Compound; Symmetry; Functional; Density of states at the Fermi energy [per eV per atom]
Ba₂Zn₄SnGe₃; No. 115; r2SCAN; 0.18